{"formula": "PbIF", "sg": "Pnma", "xc": "DFT-HSE06", "theoretical direct band gap [eV]": 3.82}
{"formula": "RbK4As2", "sg": "R-3m", "xc": "DFT-HSE06", "theoretical direct band gap [eV]": 0.41}
{"formula": "Al2BiLaO6", "sg": "Pmc2_1, no. 26", "xc": "DFT-HSE06", "theoretical direct band gap [eV]": 4.98}
{"formula": "Ag3AsSe3", "sg": "R3c", "xc": "DFT-HSE06", "theoretical direct band gap [eV]": 1.83}
{"formula": "thallium metaniobate", "sg": "R-3, no. 148", "xc": "DFT-HSE06", "theoretical direct band gap [eV]": 3.86}
{"formula": "Na4OBr2", "sg": "I4/mmm, no. 139", "xc": "DFT-HSE06", "theoretical direct band gap [eV]": 3.46}
{"formula": "VCaO3", "sg": "Pnma, no. 62", "xc": "DFT-r2SCAN", "theoretical direct band gap [eV]": 1.04}
{"formula": "NbNaSi2O6", "sg": "C2/c, no. 15", "xc": "DFT-r2SCAN", "theoretical direct band gap [eV]": 0.27}
{"formula": "NiNaCl4", "sg": "Fdd2, no. 43", "xc": "DFT-r2SCAN", "theoretical direct band gap [eV]": 0.94}
{"formula": "SrHgCdF6", "sg": "Imm2", "xc": "DFT-HSE06", "theoretical direct band gap [eV]": 4.59}
{"formula": "PdSCl2", "sg": "P-1, no. 2", "xc": "DFT-HSE06", "theoretical direct band gap [eV]": 2.61}
{"formula": "Sn2Ti5S12", "sg": "C2/m, no. 12", "xc": "DFT-HSE06", "theoretical direct band gap [eV]": 0.37}